{"formula": "orthorhombic Pca2_1 HfO₂ with Al and Ce on 6.25% and 3.12% of the cation sites and compensating V_O on 1.56% of the O sites", "case": "zero stress, single Hf₂₉Al₂CeO₆₃ SQS, single domain, axis 1 ∥ long axis, axis 3 ∥ P (fluorite reference)", "xc": "HSE06", "remark": "not checked against measurements", "elastic stiffness C11 [GPa]": 326, "elastic stiffness C22 [GPa]": 401, "elastic stiffness C33 [GPa]": 392, "elastic stiffness C23 [GPa]": 132, "elastic stiffness C13 [GPa]": 97, "elastic stiffness C12 [GPa]": 132}
{"formula": "vacancy-compensated Sc-doped Pca2₁ ZrO₂, Sc on 6.25% of cation sites and vacancies on 1.56% of O sites", "case": "film orientation (001), biaxial strain -1%, alloy model: one Zr₃₀Sc₂O₆₃ SQS, domain state: single, tensor axes: 1 = long axis, 3 = P direction from the fluorite reference", "xc": "r²SCAN+rVV10", "remark": "not checked against measurements", "elastic stiffness C11 [GPa]": 399, "elastic stiffness C22 [GPa]": 386, "elastic stiffness C33 [GPa]": 395, "elastic stiffness C23 [GPa]": 137, "elastic stiffness C13 [GPa]": 125, "elastic stiffness C12 [GPa]": 172}